First-principles data

CuPt-ordered GaAlAs<sub>2</sub>(11-20), 6.1 Å thick by HSE06@PBE → ionization energy 5.56 eV
Zn2SeTe (space group P3m1), (11-20) surface, 4.2 Å film by DFT-LDA → ionization energy 5.98 eV
InGaPAs(11-20) (space group No. 160), 6.2 Å thick by GGA-PBE → ionization energy 5.12 eV
Cd<sub>2</sub>PCl(11-20) (space group No. 160), 8.6 Å thick by GGA-PBEsol → ionization energy 5.39 eV
cubic SrF<sub>2</sub>(311), 10.6 Å thick by GGA-PBE → ionization energy 6.92 eV; vs experiment: SrF2 (Fm-3m): ionisation energy 10.96 eV (printed as work function, Fermi energy plus half the gap)
GeBiAsSe4, sheet by GGA-PBEsol (remark: doubtful) → ionization energy 4.98 eV
InGaSeTe, sheet by revPBE+D3 (remark: doubtful) → ionization energy 4.81 eV
InBAs<sub>2</sub>(11-20) (space group No. 160), 3.8 Å thick by DFT-LDA → ionization energy 5.41 eV
NaYF4, (11-20) film, about 8 Å thick ({110} on the underlying cubic axes), with Tl for the outermost Y by GGA-PBEsol → ionization energy 7.75 eV
tetragonal γ-LiAlO<sub>2</sub>(001), 7.8 Å thick by PBEsol+D3 → ionization energy 6.38 eV
BiSbIBr<sub>5</sub>, sheet by DFT-LDA (remark: doubtful) → ionization energy 6.76 eV
CdSb<sub>2</sub>(100) (space group No. 33), 17.0 Å thick by GGA-PBE → ionization energy 4.46 eV
(100) tetragonal Pb3SSeTe surface (space group I4mm), 4.4 Å thick layer by GGA-PBE → ionization energy 4.83 eV
MgHgS<sub>2</sub>(11-20) (space group No. 160), 8.1 Å thick by DFT-LDA → ionization energy 6.25 eV
LaYO<sub>3</sub>(10-10) (space group No. 155), 3.5 Å thick by WC → ionization energy 4.78 eV
Cu<sub>4</sub>OSe(110) (space group No. 215), 9.9 Å thick by HSE → ionization energy 5.87 eV
Al<sub>3</sub>PN<sub>2</sub>(110) (space group No. 36), 5.0 Å thick by HSE → ionization energy 6.44 eV
alpha-PbO2-type SnO2 (space group Pbcn), (100) surface, 4.8 Å film by PW91 → ionization energy 7.73 eV; vs experiment: SnO2 (P42/mnm): ionisation energy 8.6 eV
WMoS<sub>2</sub>Se<sub>2</sub> (space group No. 6), sheet, 1-layer by r²SCAN+D3(BJ) → ionization energy 5.67 eV
α-PbO2-type GeO<sub>2</sub>(001) (space group No. 60), 9.7 Å thick by r²SCAN+D3(BJ) → ionization energy 7.93 eV
AlBN2, C substituting for N (next to 2 B) in a sheet, 1 in 16 by PBE+D4 → ionization energy 5.18 eV
delafossite AgAlO2 (space group R-3m), (11-20) surface, 5.8 Å film by HSE06@PBE → ionization energy 6.43 eV
GaAlO<sub>3</sub>(0001) (space group No. 148), 8.9 Å thick by WC → ionization energy 6.58 eV
MgCO<sub>3</sub>(110) (space group No. 62), 4.7 Å thick by DFT-LDA → ionization energy 6.81 eV
YTaO<sub>4</sub>(100) (space group No. 4), 15.3 Å thick by HSE06@PBE → ionization energy 7.98 eV
GeSiO<sub>4</sub>(100) (space group No. 65), 9.2 Å thick by DFT-LDA → ionization energy 8.10 eV
CdI2-type MgI<sub>2</sub>, sheet, 1-layer by r²SCAN → ionization energy 6.73 eV
wurtzite BP(10-10), 16.6 Å thick by RPBE → ionization energy 4.85 eV
WSeS (space group No. 164), sheet, 1-layer by PBE+D3(BJ) (remark: doubtful) → ionization energy 5.02 eV
Bi<sub>3</sub>SbS<sub>6</sub>, sheet by PBEsol+D3(BJ) (remark: doubtful) → ionization energy 6.40 eV
CdHgTe<sub>2</sub>, (11-20) film, around 7 Å thick, {110} surface in the parent cubic setting, substitutional Se on the outermost Te sites by HSE06@PBE → ionization energy 5.90 eV
LaCu<sub>2</sub>InO<sub>4</sub>(010) (space group No. 12), 9.1 Å thick by GGA-PBE → ionization energy 3.98 eV